Computed values

With r2SCAN, we obtain for the (3 1 0) face of A15 V$_{3}$Sb a surface energy of 2.28 J/m2. Calculations on Sc2Au (Pnma) with PBEsol yield a bulk modulus of 90 GPa. With r2SCAN, we obtain for Ir$_{4}$Fe$_{3}$ (I4/mmm) a shear modulus of 114 GPa and a Young's modulus of 298 GPa. With r2SCAN, we obtain for AlAcSr (P6$_{3}$/mmc) a shear modulus of 22 GPa and a Young's modulus of 55 GPa. With r²SCAN+rVV10, we obtain for CaCoOS (P63mc) a density of 3.72 g/cm³, an energy above competing phases of 2 meV/atom and a cohesive energy of 5.17 eV/atom. Measurements on MoBi2O6 (Pca21) find an optical gap of 2.84 eV (γ, powder, direct-gap Kubelka-Munk plot, 16 nm crystallites, diffuse reflectance). With HSE06, we obtain for γ-MoBi$_{2}$O$_{6}$ a theoretical least direct gap of 3.13 eV and a theoretical band gap with spin-orbit coupling of 3.10 eV. With RPBE, we obtain for the (0001) surface of Nb4AlC2 (P63/mmc) (slab: large) an adsorption energy of H by RPBE of -1.14 eV, an adsorption energy of OH by RPBE of -1.722 eV and an adsorption energy of H less that of OH by RPBE of 0.58 eV. Calculations on suredaite (SnPbS$_{3}$) with r²SCAN+rVV10 yield a bulk modulus of 37 GPa. With r2SCAN, we obtain for Ca4Ir6O19 (I23) an energy of formation of -1.52 eV/atom. With HSE06, we obtain for GaAu$_{2}$BS$_{4}$ (I-4) a theoretical band gap of 1.58 eV. Calculations on the (1 0 2) face of CdBaSbF (P4/nmm) with band alignment in G0W0 (on r²SCAN's bands) yield an ionisation energy by G0W0 of 4.23 eV and an electron affinity by G0W0 at the most stable face of 3.16 eV. Calculations on defect chalcopyrite Al$_{2}$HgS$_{4}$ with r2SCAN yield a net moment of 0.00 μB/atom. With r2SCAN, we obtain for AlPrLa (P6$_{3}$/mmc) a density of 5.60 g/cm³, an energy above competing phases of 50 meV/atom and a states at Fermi level of 1.21 per eV per atom. With r2SCAN, we obtain for the (1 0 3) face of Ni$_{2}$CaSiP (P4/nmm) (non-spin-polarized) a work function of 3.85 eV. With r2SCAN, we obtain for Pd$_{7}$RhSm$_{8}$Sb$_{16}$ (I-4m2) a volume of 24.2 Å³/atom. With r2SCAN, we obtain for the (0 0 1) face of Al$_{2}$Cu$_{2}$SeS$_{3}$ (C2) (remark: from the mean of two faces 0.4 eV apart) a semilocal electron affinity of 3.53 eV and a semilocal ionisation energy of 5.53 eV.